NH2/NH-terminated β-Si3N4(0001) with 6.0 NH2 nm⁻² and 6.0 NH nm⁻², surface N atom (bonded to Si, and to Mo of the adsorbate; accepting an H bond from N; 0.1 Å below the adsorbate-free surface's top heavy atom) beside the adsorbed product of the step N-H* + MoF6 → N-MoF5* + HF, adsorbed at an areal density of 0.67/nm² by r²SCAN on r²SCAN+rVV10 geometries (remark: the product may have lower forms; less sure, as electrons probably drifted into a level that the hole pulls down) => final-state Bader charge of N, including the core-hole charge -1.25 e
wurtzite GaN [P63mc, #186], interstitial Pt, in the q = 0 charge state by r²SCAN => Bader atomic charge at a single N site (distance to defect centre: 2.0 Å) -1.46 e, Bader atomic charge at a single N site (distance to defect centre: 2.1 Å) -1.46 e, Bader atomic charge at a single Ga site (distance to defect centre: 2.2 Å) 1.34 e, Ga Bader charge averaged over 2 atoms located 2.5 Å from the center of the defect 1.60 e, Bader atomic charge at a single N site (distance to defect centre: 2.5 Å) -1.58 e, Ga Bader charge averaged over 2 atoms located 2.6 Å from the center of the defect 1.62 e
(0001) face of low quartz (α-SiO2), terminated by geminal silanols at 9.7 per nm², N atom (in C8H25N4Zr; bonded to 2 C and Zr; one of 3 alike) of reacted Zr(NMe2)4 (turned into C8H25N4Zr (with H from the slab, on O)), adsorbed at an areal density of 0.70/nm² by r²SCAN on r²SCAN+rVV10 geometries (remark: other products may be lower) => Bader charge on N in the ground state -1.29 e, final-state Bader charge of N, including the core-hole charge -1.21 e, number of electrons gained by the adsorbate on core-hole formation from Bader analysis, which overestimates the charge transfer 0.08, full span of initial-state N 1s XPS shifts within the set of like atoms (highest − lowest) 0.46 eV
wurtzite AlN, W incorporated on the Al sublattice, charge +3, atom: N with 1 W at 1.88 Å and 3 Al at 2.02 Å, 1.9 Å from the defect by r²SCAN => ground-state Bader charge of N -1.88 e, defect-induced change in the Bader charge on nitrogen 0.52 e